## Ga1 In1 N1 Sb1 (P3m1, #156), +1% (0001) biaxial strain
r2SCAN results
remark: doubtful
mean Fermi velocity: 4.314 10⁵ m/s

## wurtzite boron phosphide
GLLB-SC results
mean electron effective mass: 0.35 m_e
observed: BP (zincblende, F-43m): electron mass 0.67 m_e (300 K)

## hafnon (hafnium silicate), +1.12% shear, axes [100] and [001]
HSE06@PBE results
calculated band gap: 7.26 eV
observed: unstrained HfSiO4 (amorphous): band gap 6.0 eV

## cubic antiperovskite MgCNi₃
SevenNet-0 (machine-learned potential) results
volume: 11.1 Å³/atom

## anti-NiAs-type niobium nitride
PBEsol results
remark: without LO-TO splitting
highest zone-center phonon frequency: 663 cm-1

## Bi1 Sb3 Se2 Te4, 2D sheet, ε_yy = +1.6%, other strain components zero, y in-plane and ⊥ shortest lattice vector
PBEsol results
energy relative to the unstrained cell: 1.320 meV/atom
uniaxial stress, positive in tension: 1.021 N/m

## NbZr2SiO8 (I-4)
PBEsol results
density: 5.704 g/cm³
mean distance to the nearest neighbour: 1.856 Å
lattice constant a: 4.919 Å
lattice constant c: 10.38 Å
mean distance from the Nb site to its 4 nearest neighbours: 1.941 Å

## cobalt nickel silicide (CoNi₃Si₈) (Cmmm, #65), +2% (001) biaxial strain
GFN1-xTB (tight binding) results
volume: 14.8 Å³/atom